Computed values

PBEsol gives a H<sub>N</sub> center in AlN (aluminum nitride) (charge-neutral defect, H relaxed from the lattice site to an interstitial-like position next to a vacancy) a H···N contact distance for the 3rd to 4th closest of the N atoms adjacent to H or to its site before relaxation of 2.30 Å, a radial force constant for the 3rd to 4th shortest H–N contacts (counting N atoms neighbouring H or its unrelaxed site) of 2.5 eV/Å², a hydrogen–aluminum separation for the 4th closest Al in the combined coordination environment of H and its unrelaxed site of 3.27 Å, a longitudinal spring constant between hydrogen and its 4th nearest aluminum atom among the neighbors of its relaxed and initial positions of 0.0 eV/Å², a hydrogen–aluminum separation for the 5th closest Al in the combined coordination environment of H and its unrelaxed site of 3.28 Å and a longitudinal spring constant between hydrogen and its 5th nearest aluminum atom among the neighbors of its relaxed and initial positions of -0.2 eV/Å². RPBE//r²SCAN+rVV10 predicts that the reaction acetone → C3H5O* + H* (by C-H scission) on W(110) (clean surface) (in-plane cell area 1.13 nm²) (remark: not checked against measurements) has an energy change from isolated reactants to adsorbed products, surface annealed of -1.14 eV. HSE06 on r²SCAN geometries gives slip on (001) with slip vector [100] in SnO<sub>2</sub> (tin oxide) (P4<sub>2</sub>/mnm) (slip between atomic layers separated by 1.60 Å) (remark: not checked against measurements) a γ<sub>us</sub> (normal and lateral relaxation) of 4214 mJ/m². r²SCAN+rVV10 gives SiMe3Cl adsorbed on bare Si0.5Ge0.5(100), with buckled dimers (p(2×2)) (undissociated, 0.82 molecules/nm²) (remark: one random arrangement of the alloy; at best metastable, as a reacted form is lower in r2SCAN+rVV10) a shortest bond from adsorbate Cl to surface Si of 2.48 Å, a largest change in Si–Cl bond distance upon adsorption of 0.078 Å and a largest change in Si–C bond distance upon adsorption of -0.011 Å.